Compound & Symmetry & Case & observed & Functional & Remark & Result \\
\hline
ZrTi2Co2Si3 & Cmcm & - & - & HSE12s & - & DOS within ~0.4 eV of E_F 0.494 states/eV per atom; formation energy referenced to the Cmcm phases of Zr3Co2Si3 and Ti3Co2Si3 26.63 meV per atom \\
TiTaNb2C3 & R3m & neutral carbon-site vacancy (VC) (site 3 of 3), periodic cell with 28 atoms & - & r²SCAN+D3(BJ) & - & DOS within ~0.4 eV of E_F 0.361 states/eV per atom \\
Y3Sc3RhPbSi & P-6 & - & - & r²SCAN+rVV10 & doubtful: it includes the strain energy of another functional's geometry & heat of formation -0.70 eV atom⁻¹ \\
MgCd3Te4 & Pm & indium at the cadmium position (InCd) (site 3 of 3), 1-in-12 replacement & - & TM & doubtful: the moment doesn't fit the electron count, so bands are partly filled on this k-mesh & total magnetic moment per cell 0.750 μ_B; maximum site-projected spin moment 0.174 μ_B \\
triclinic strontium magnesium molybdenum oxide & - & arsenic at the oxygen position (AsO) (site 1 of 3), 1-in-18 replacement & - & PBEsol & - & a-axis lattice constant 5.675 angstrom; length of lattice vector b 5.739 angstrom; lattice constant c 5.581 angstrom; mean distance between the dopant and its 2 nearest neighbours 2.444 angstrom; change in average atomic volume 6.923 % \\
Pd4Cu3Ga & I4/mmm & neutral carbon interstitial (C_i), periodic cell with 32 atoms & - & r²SCAN & - & DOS within ~0.4 eV of E_F 0.344 states/eV per atom \\
TaW4Ir5 & P4/mmm & (110) facet, 5.9 Å thick layer & - & r²SCAN & - & specific surface energy 3.61 J m-2 \\
MgCdSeTe & Cc & - & - & TM & - & effective mass of electrons 0.15 m_e \\
VCo4Al5 & P4/mmm & (101) surface, 8.3 Å film & - & PBEsol+DMFT & - & max. long-lived d moment (PM state) 1.085 μ_B; largest equal-time local magnetic moment of any d shell 2.118 μ_B; ratio of the quasiparticle effective mass to the band mass 2.584 \\
Y2SSe2 & Cmcm & neutral helium interstitial (He_i), periodic cell with 30 atoms & - & HSEsol & - & theoretical max. energy gap near E_F 1.349 eV; theoretical occupied-unoccupied gap 1.349 eV \\
Sr2LaFe3O9 & P-3m1 & neutral iron-site vacancy (VFe) (site 1 of 2), 45-atom cell, μ_i = μ_i(pure element) & - & PBEsol & - & formation enthalpy 3.55 eV \\
Gd2B3C2 & Cmmm & - & - & MACE-MPA-0 (machine-learned potential) & - & average volume per atom 12.6 Å^3/atom \\
RuRh3 & Pm-3m & neutral Rh vacancy, 32-atom cell & - & revTPSS & - & DOS within ~0.4 eV of E_F 1.272 states/eV per atom \\
Cu7BiO12 & Im-3 & neutral carbon interstitial (C_i), 40-atom cell, μ_i = μ_i(pure element) & - & r²SCAN & - & formation enthalpy -0.75 eV \\
Mn4FeNi5 & P4/mmm & (101) facet, 10.7 Å thick layer & - & r²SCAN & doubtful & spin polarization near the Fermi level -21.17 % \\
Rh3Co & P63/mmc & gold at the rhodium position (AuRh), 1-in-18 replacement & - & r²SCAN & - & a-axis lattice constant 5.361 angstrom; lattice constant c 4.310 angstrom; mean distance between the dopant and its 12 nearest neighbours 2.702 angstrom; change in average atomic volume 1.212 % \\
KSnFBr2 & P21/m & free-standing 2D crystal, 2 ML & - & r²SCAN+D3(BJ) & - & ionization energy 6.07 eV \\
Th3As4 & I-43d & - & a = 8.843 Å (Th3P4 type) & HSE06 & - & a-axis lattice constant 8.854 angstrom \\
CoIrF6 & R-3 & neutral cobalt antisite on the iridium site (CoIr), periodic cell with 32 atoms & - & r²SCAN & - & average outward displacement of the defect's nearest neighbors 0.005 angstrom; largest atomic shift in the host crystal 0.185 angstrom \\
SrCu2AsSb & P4/nmm & - & - & OFR2 & doubtful: it includes the strain energy of another functional's geometry & heat of formation -0.53 eV atom⁻¹ \\
Ca6Pd2Ge & P-62m & - & - & MACE-MPA-0 (machine-learned potential) & - & lowest zone-center optical phonon frequency (negative if imaginary) 30.98 1/cm \\
BaPtZn3 & Cmc21 & (010) facet, 6.0 Å thick layer & - & HISS & - & theoretical energy gap 0.00 eV \\
Os2Sb2TeS & P-1 & - & - & HSE06 & - & formation energy referenced to the P21/c phases of OsSbTe and OsSbS 63.36 meV per atom \\
corundum-type Ti2O3 & R-3c & - & - & r²SCAN+D3(BJ) & - & DOS within ~0.4 eV of E_F 0.529 states/eV per atom \\
ErPt & Pnma & - & - & r²SCAN & - & average volume per atom 21.6 Å^3/atom \\
HgC4N2H4Br2 & C2/m & (100) surface, 6.0 Å film & - & SevenNet-0 (machine-learned potential) & - & specific surface energy 0.04 J m-2 \\
NaAu3HfTe4 & P-43m & neutral sodium-site vacancy (VNa), 36-atom cell, μ_i = μ_i(pure element) & - & PBEsol & - & formation enthalpy 1.27 eV \\
Pb10TeSSe8 & P-1 & - & - & LAK & doubtful: it includes the strain energy of another functional's geometry & formation energy referenced to the C2/m phases of Pb5SSe4 and Pb5TeSe4 3.727 meV per atom \\
MgY2Rh4P3 & C222 & Hf substituting for Y, 1 in 6 & - & HSE06 & - & substitutional energy 1.02 eV \\
FeNb2TeS5 & Cm & - & - & MACE-MPA-0 (machine-learned potential) & doubtful: it includes the strain energy of another functional's geometry & heat of formation -0.68 eV atom⁻¹ \\
NbMo2ReS8 & Pmm2 & Se substituting for S (next to 1 Mo and 2 Re), 1 in 16 & - & r²SCAN & doubtful: the cells may differ in a second way, such as a distortion that only some of them made, so their differences needn't come from the stated change & DOS within ~0.4 eV of E_F 0.343 states/eV per atom \\
Nb2MoSi & P42/mmc & - & - & optB88-vdW & doubtful: it includes the strain energy of another functional's geometry & heat of formation -0.31 eV atom⁻¹ \\